Compound & Space group & Method & Result \\
\hline
Cs2Yb2BiAs & P4mm & r2SCAN+rVV10 & m$_e$* (∥ ab) 0.33 mₑ; m$_e$* along c 0.80 mₑ \\
Au$_6$AgMg & P$\bar{6}$m2 & r²SCAN & heat of formation -0.22 eV per atom \\